First-principles data

## a-InGaZnO4 cooled at a rate of 270 × 10¹² K/s, O atom (neighbours Ga at 1.98 Å (which has 5 O), In at 2.07 Å (4 O), In at 2.08 Å (5 O); 3.18 Å from the defect) at an O vacancy (charge +2; the missing O was bonded to 2 In, 1 Ga and 1 Zn; nearest metals In at 2.3 Å, Zn at 2.5 Å, In at 3.0 Å, Ga at 3.3 Å and Ga at 3.4 Å)
r2SCAN results
remark: not checked against measurements; a learned potential made the glass; includes a lasting rearrangement of the glass; without the cell's charged background, about 0.2 eV higher per unit of positive charge; with the core hole its sign may differ
initial-state chemical shift of the O 1s binding energy from its mean in the defect-free film: 0.06 eV
initial-state ΔBE(O 1s) vs. the same atom without the defect: -0.41 eV